Simulation summary

1. Cu2SiSTeSe (space group P21): DFT-r2SCAN lowest zone-center optical phonon frequency (negative if imaginary) 53.15 cm-1
2. alpha-bismuth selenide, -4.5% [0001] uniaxial strain: GFN1-xTB (tight binding) lowest zone-center optical phonon frequency (negative if imaginary) 44.08 cm-1
3. lithium cyanide (LiCN) (space group Pnma): DFT-r2SCAN (remark: doubtful: two programs disagree under PBEsol) lowest zone-center optical phonon frequency (negative if imaginary) 58.38 cm-1
4. vanadium disulfide (VS₂) (space group R3̄m), at the lattice parameters of NbS₂: r2SCAN+rVV10 lowest zone-center optical phonon frequency (negative if imaginary) -59.76 cm-1
5. VMo₃S₂Se₆ (space group P3m1): r2SCAN+D3(BJ) lowest zone-center optical phonon frequency (negative if imaginary) 18.12 cm-1
6. NiAg5 (space group Cmmm): DFT-PBEsol lowest zone-center optical phonon frequency (negative if imaginary) 100.9 cm-1
7. NbVFe (space group Imma), under biaxial strain of +2.4% in the (010) plane, other dimensions fixed: DFT-r2SCAN (remark: doubtful) lowest zone-center optical phonon frequency (negative if imaginary) 150.6 cm-1
8. TaVAl₂ (space group P4/mmm): DFT-HSE06 lowest zone-center optical phonon frequency (negative if imaginary) 129.2 cm-1
9. Al₄PAs₂Sb (space group I4̄2m), under uniaxial strain of +3% in the [100] direction, other dimensions fixed: DFT-r2SCAN lowest zone-center optical phonon frequency (negative if imaginary) 99.99 cm-1
10. A15 Nb₃Au: PET-MAD-S 1.6 (machine-learned potential) lowest zone-center optical phonon frequency (negative if imaginary) 47.38 cm-1
11. In₂Te (space group Cmcm), under biaxial strain of +2% in the (100) plane, other dimensions fixed: PET-OMAD-S (machine-learned potential) lowest zone-center optical phonon frequency (negative if imaginary) 17.47 cm-1
12. Al3As2Sb (space group P3m1): PET-MAD-S 1.6 (machine-learned potential) lowest zone-center optical phonon frequency (negative if imaginary) 39.34 cm-1, average lattice thermal conductivity at 300 K 31.11 W/mK, κ_lat ⊥ c at 300 K 37.86 W/mK, c-axis phonon thermal conductivity κ_ph at T = 300 K 17.59 W/mK, Tr(κ_L)/3 at 300 K with zero isotopic mass variance 31.41 W/mK